DFT results

Crystal, Symmetry, System, Functional, Result
CdZrSeO6, P312, -, GW (G0W0 from r2SCAN), calculated band gap 3.28 eV
ordered Ga0.75Al0.25N, #160, uniaxial [11-20] strain of -1.6%, HSE06, lattice constant a 3.158 Å; lattice constant c 31.00 Å; density 5.496 g/cm³; mean distance to the nearest neighbour 1.915 Å; shortest distance from Ga to its first shell of neighbours 1.929 Å; longest distance from Ga to its first shell of neighbours 1.957 Å
BiLaRb2Te2S2, #10, -, vdW-DF3-opt1, energy of formation -1.25 eV per atom
Sr5MgS6, C2/m, -2.4% uniaxial strain along [010], DD-r2SCANH, calculated smallest direct gap 4.801 eV